DFT results

Calculations on O vacancy in Y3IrO6 [R-3] (site 18f at 0.04 0.21 0.4) with DD-RSH-CAM yield a transition level above valence band (+1/0) of 1.76 eV and a transition level below conduction band (+1/0) of 3.52 eV.
Calculations on interstitial H in InGa3N4 [P-43m] with DD-RSH-CAM yield a transition level above valence band (+1/0) of 2.38 eV and a transition level below conduction band (+1/0) of 0.02 eV.
Calculations on As vacancy in BeZnSn2As4 [I-4] with DD-RSH-CAM yield a transition level above valence band (+1/0) of 0.31 eV, a transition level below conduction band (+1/0) of 0.91 eV, a transition level above valence band (0/-1) of 0.60 eV and a transition level below conduction band (0/-1) of 0.62 eV.
With r2SCAN with HSE06 band edges, we obtain for N(S) in CuHg2InS4 [Pmn2_1, No. 31] (site 2a at 0 0.16 0.65) a transition level above valence band (0/-1) of 0.03 eV and a transition level below conduction band (0/-1) of 0.69 eV.
With DD-RSH-CAM, we obtain for Nb(Si) in α-silicon nitride (site 6c at 0.08 0.51 0) a transition level above valence band (+1/0) of 3.29 eV, a transition level below conduction band (+1/0) of 4.01 eV, a transition level above valence band (0/-1) of 4.48 eV, a transition level below conduction band (0/-1) of 2.81 eV, a transition level above valence band (-1/-3) of 6.39 eV and a transition level below conduction band (-1/-3) of 0.90 eV.
Calculations on Cr(Zr) in Ba2PtZrO6 [Fm-3m, No. 225] with r2SCAN with HSE06 band edges (remark: further charges may be stable) yield a transition level above valence band (+2/+1) of 0.56 eV, a transition level below conduction band (+2/+1) of 2.75 eV, a transition level above valence band (+1/0) of 0.88 eV, a transition level below conduction band (+1/0) of 2.44 eV, a transition level above valence band (0/-1) of 1.31 eV and a transition level below conduction band (0/-1) of 2.00 eV.
Calculations on V(Si) in RuSi4P4 [P1, No. 1] (site 1a at 0.84 0.97 0.69) with HSE (remark: further charges may be stable) yield a transition level above valence band (+1/0) of 0.50 eV, a transition level below conduction band (+1/0) of 1.73 eV, a transition level above valence band (0/-1) of 1.08 eV, a transition level below conduction band (0/-1) of 1.16 eV, a transition level above valence band (-1/-2) of 1.52 eV and a transition level below conduction band (-1/-2) of 0.72 eV.
With HSE, we obtain for Zn(Al) in alpha-aluminum oxide [R-3c, No. 167] (remark: further charges may be stable) a transition level above valence band (+1/0) of 0.58 eV, a transition level below conduction band (+1/0) of 7.51 eV, a transition level above valence band (0/-1) of 1.06 eV and a transition level below conduction band (0/-1) of 7.03 eV.
Calculations on H(i) in ordered Mg0.5Hg0.5S [P3m1, No. 156] with HSE yield a transition level above valence band (+1/0) of 1.71 eV and a transition level below conduction band (+1/0) of 0.02 eV.
With DD-RSH-CAM, we obtain for Li(Sr) in brownmillerite Sr2ScGaO5 (remark: further charges may be stable) a transition level above valence band (0/-1) of 1.46 eV and a transition level below conduction band (0/-1) of 4.54 eV.
Calculations on V(O) in Ba2Bi2O5 [P2_1/c, No. 14] (site 4e at 0.31 0.73 0.96) with r2SCAN with HSE06 band edges (remark: further charges may be stable) yield a transition level above valence band (+2/0) of 2.04 eV and a transition level below conduction band (+2/0) of 0.90 eV.
Calculations on interstitial Zn in wurtzite ZnTe [P63mc] with DD-RSH-CAM yield a transition level above valence band (+2/+1) of 0.69 eV, a transition level below conduction band (+2/+1) of 2.15 eV, a transition level above valence band (+1/0) of 1.39 eV and a transition level below conduction band (+1/0) of 1.44 eV.